Compound, Case, Theory, Remark, Result
diffusion of H along the Ir(111)–β-Si3N4(0001) coincidence boundary, "25:3 lattice match, 30° rotation, strains of 3.2% and 3.2% in Si3N4", RPBE, the same calculation in r2SCAN missed its lab check; an idealized interface; some host atoms leave their sites in the lowest form, "H_i migration barrier, [-101] direction 1.26 eV; H_i migration barrier, [1-21] direction 1.26 eV"
an extra La atom in amorphous HfSiO4, "charge +3, mean over cells' lowest sites", r²SCAN, this method missed its lab check; a learned potential made the glass, nearest-neighbour distance from La 2.37 angstrom
amorphous phase of In-Ga-Zn-O with 5:1:6 cation stoichiometry, "O atom (bonded to 3 In; 3.11 Å from the defect) at an O vacancy holding two H (charge +2; as one H on metal and a hydroxyl; the missing O was bonded to 2 In and 1 Ga; nearest metals Ga at 1.8 Å, In at 2.3 Å, In at 2.4 Å, Zn at 3.4 Å and Zn at 3.7 Å)", r²SCAN, "not checked against measurements; a learned potential made the glass; without the cell's charged background, about 0.2 eV higher per unit of positive charge; with the core hole its sign may differ", O 1s XPS binding energy shift (initial-state approximation) referenced to the mean of all O sites in the defect-free film -0.08 eV; initial-state O 1s core-level binding energy shift relative to the same atom in the defect-free structure 0.03 eV
reaction Ru(C2H5)Cp(CO)* → Ru(C2H5)(Cp)* + CO* on Ru(10-15), -, RPBE//rev-vdW-DF2, "an adsorbate's ring lies on the surface, and has nearly left its metal", activation barrier relative to the adsorbed reactant 0.05 eV
amorphous phase of In-Ga-Zn-O with 3:1:1 cation stoichiometry, "In atom (bonded to 5 O; 3.67 Å from the defect) at an O vacancy with one H 2.8 Å away (charge -1; as H on metal; the missing O was bonded to 3 In; the metals nearest to the vacant site are In at 1.6 Å, In at 1.8 Å, In at 2.3 Å, In at 3.2 Å and Ga at 3.6 Å)", HSE06 on r2SCAN geometries, "such values missed their lab check, which had only other elements; a learned potential made the glass; it may ionize in a larger cell; metals trap two of the electrons, and in HSE06 such forms are almost never as stable as charge +1", C_Q (e²qQ/h) of ¹¹⁵In 313 MHz
regular Si-Si bond with added H and Cl near the interface of Si4O5N2 on Si(001), "located in Si, interface 1 at a distance of 1.0 Å", HSE, one site in one model; the defect moves or rebonds away from this site, net spin moment of the cell at charge 0 0.00 Bohr magnetons
hydroxylated bixbyite Y2O3(111) surface with 3.1 bridging OH/nm², "band of the skeletal bend at Mo bonded to Cl and three O (mixed with the skeletal bend at Y bonded to six O; Y-O stretch of O bonded to Mo and Y; 2 modes per cell) at the reacting site after the step O-H* + MoO2Cl2 → O-MoO2Cl* + HCl, in-plane cell area of 1.9 nm²", GGA-PBEsol, not checked against measurements; the product may have lower forms, IR intensity per cell from the dynamic dipole normal to the surface 1.1 km/mol
TiCpCl3 adsorbed on Al-terminated Al3Ti(110) precovered with 17.9 Ti per nm², in-plane cell area 1.4 nm², rev-vdW-DF2, the surface itself rearranges; the program warned about an electronic state; the layer rearranges into a lower form than its reference; an adsorbed state may be short-lived; it may split as it lands, minimum Ti(ads)-Ti(surf) bond distance 2.66 angstrom; shortest C–Ti bond length between adsorbate and surface 2.51 angstrom; shortest Cl–Ti bond length between adsorbate and surface 2.43 angstrom; max. Ti-C bond length (adsorbate) 2.43 angstrom; longest intra-adsorbate C-C bond length 1.44 angstrom; max. Ti-Cl bond length (adsorbate) 2.79 angstrom